First-principles data

Formula & Symmetry & Method & Formation enthalpy [eV per atom] \\
\hline
Cs2LiLaH6 & Fm-3m & r2SCAN & -0.30 \\
CsAgCl2 & C2/c & r2SCAN & -1.45 \\